Computed values

[r2SCAN+rVV10] amorphous porous organosilicate (SiCOH) with a 2:3 molar ratio of methyl groups to silicon (Si₂₇C₁₈O₄₅H₅₄ structural model), one CH4 molecule, bottleneck of one cell, d(center–nearest atom) = 2.71 Å in the unperturbed host, guest–host d_min = 2.41 Å for H···H (remark: the glass is a bond-switching model; the gas only turns or shifts at the saddle; one of the path's saddles is unconfirmed, so the barrier may be too low; a lower path may be missing): length of the hop over the barrier = 0.3 Å, largest net move of an atom of the glass in the hop over the barrier = 0.2 Å, barrier of that single hop from its shallower side (at coarser settings) = 0.01 eV, barrier of that single hop from its deeper side (at coarser settings) = 0.01 eV